DFT results

Crystal & System & Method & Remark & Harmonic frequency [cm⁻¹] & Anharmonic wavenumber ν̃_anh (Morse approximation) [cm⁻¹] & Harmonic wavenumber ν̃ of the deuterated analogue (D instead of H) [cm⁻¹] \\
\hline
α-cristobalite SiO$_{2}$(101) slab bearing 4.9 single silanols (≡Si-OH) per square nanometer of surface & band of the Mo-H stretch of MoH bonded to two N and O (one mode per cell) at the reacting site after the step O-Mo(NMe2)3* → O-MoH(NMe2)2* + MeN=CH2 (earlier: Mo(NMe2)4 binds at O-H and loses NMe2 as HNMe2), slab model with a cell area of 1.6 nm² & r²SCAN+rVV10 & such values missed their lab check in r2SCAN+rVV10; the product may have lower forms & 1810 & 1755 & 1290 \\